First-principles data

| Crystal | Space group | Theory | Volume [Å³ per atom] |
|---|---|---|---|
| SrO3 | Aea2 | DFT-PBEsol | 14.1 |
| TaIr5 | P2/m | DFT-HSE06 | 14.5 |